Simulation summary

Calculations on a (101) slab of Th-Hg compound Th2Hg in I4/mcm with DFT (PBE) yield a work function Φ of 3.39 eV.
With r2SCAN+rVV10, we obtain for PbCu2SiS4 in Ama2 a mass density of 5.14 g/cm3 and a cohesive energy Ec of 4.13 eV per atom. In the lab, PbCu2SiS4 (α, trigonal) shows a density of 5.0664 g/cm³ (calculated from X-ray cell).
Calculations on GaN: GaN with 1 Al and 2 H added, and 1 Ga removed, in charge state +2, structure 63a261 with our DFT code (PBEsol) yield an E − E_initial of -0.16 eV.
With r2SCAN+rVV10, we obtain for AlSbO4 in Pnc2 an atomic volume of 10.0 Å3/atom.
With r2SCAN meta-GGA, we obtain for barium nickel germanide (BaNiGe) in Pnma a formation energy from the elements of -0.55 eV per atom.
With VASP (HSE06, coarse mesh), we obtain for the GaIn3Sb4 system at a strain level of −2 percent a bimolecular radiative recombination coefficient B of 1.07 10⁻¹⁰ cm³/s, a log10 of the phononless hole Auger coefficient of -26.19 cm⁶/s and an intervalley separation from Γ to the lowest X or L valley of 0.174 eV.
With band alignment (HSE06, as a correction to r2SCAN+rVV10), we obtain for the (0001) surface of Zn2P2Se3S3 in R-3 (against: water) a HER driving force of conduction-band electrons at pH 7 from HSE06 of 0.19 eV, an OER driving force of photogenerated holes at pH 7 from HSE06 of 1.08 eV and a limiting margin by which the HSE06 band edges straddle the water redox potentials at pH 7 of 0.19 eV.
With r2SCAN meta-GGA, we obtain for a (331) slab of Pt-Cu-Al compound Pt2CuAl in Fm-3m a surface energy σ of 1.68 J/m^2.
Calculations on Th2N2Te in I4/mmm with r2SCAN+rVV10 yield a formation energy from the elements of -2.12 eV per atom.
Calculations on GaAsO4 in I-4 with r2SCAN+rVV10 yield a formation energy from the elements of -1.66 eV per atom. Experiment gives GaAsO4 (P3121) a formation enthalpy of -240.6 kcal/mol (298 K).
With VASP (PBEsol with hybrid band edges), we obtain for GaAs, doped with 10^20 cm⁻³ Be, grown at 900 °C with anion share 0.4 a common logarithm of the number of holes per cubic centimeter of 19.96, a log10 of the number of compensating elementary charges per cm³ of 18.54 and a thermodynamic supersaturation of -0.0173 eV.
Calculations on gadolinium zirconium phosphide (GdZrP) in I4/mmm with r2SCAN meta-GGA yield a theoretical energy band gap of 0.00 eV.
With r2SCAN meta-GGA, we obtain for Y3CNF2 in R-3m an atomic volume of 14.8 Å3/atom.
With a learned potential, which relaxed it where DFT didn't, we obtain for Ba3ScSbO6 in R-3c a MLIP-relaxed volume of 16.71 Å3/atom, a ML-potential formation energy at its own relaxed geometry of -2.804 eV per atom and a MLIP hull distance at the MLIP-optimized geometry of 192 meV atom⁻¹.
With r2SCAN meta-GGA, we obtain for molybdenum nickel boride (MoNiB) in Cmcm a mass density of 8.83 g/cm3, a formation energy ΔEcp relative to the most competing phases of 83 meV atom⁻¹, a cohesive energy Ec of 5.83 eV per atom and a total DOS at the Fermi energy of 0.55 per eV per atom.
Calculations on BaMgSn in P4/nmm with r2SCAN meta-GGA yield a mass density of 4.67 g/cm3, a formation energy ΔEcp relative to the most competing phases of -89 meV atom⁻¹, a cohesive energy Ec of 3.03 eV per atom and a total DOS at the Fermi energy of 0.09 per eV per atom.
With r2SCAN+rVV10, we obtain for barium lanthanum rhodium silicide (BaLaRh2Si2) in Pmma a mass density of 5.97 g/cm3, a cohesive energy Ec of 5.51 eV per atom and a total DOS at the Fermi energy of 0.384 per eV per atom.
Calculations on Al2O3: α-Al2O3 with 1 C and 1 N added, and 1 Al and 2 O removed, structure b8d946 with our DFT code (PBEsol) yield an E − E_initial of -1.02 eV.
With r2SCAN+rVV10, we obtain for NaSbCl2F4 in P-1 a mass density of 2.97 g/cm3 and a cohesive energy Ec of 3.48 eV per atom.
With r2SCAN+rVV10, we obtain for thallium lead chloride (TlPb2Cl7) in C2/m a formation energy from the elements of -1.18 eV per atom.
With HSE06 hybrid DFT, we obtain for orthorhombic bismuth metasilicate in Cmc2_1 a theoretical direct band gap of 4.02 eV.
With r2SCAN meta-GGA, we obtain for the Ce-Cu-Pb compound CeCuPb in P6_3mc an atomic volume of 24.5 Å3/atom.
With r2SCAN meta-GGA, we obtain for barium palladium antimonide (Ba2PdSb) in Fm-3m a theoretical energy band gap of 0.00 eV.
With r2SCAN+rVV10, we obtain for HgAl2O(BO3)2 in R32 a net magnetization of 0.00 Bohr magnetons per atom.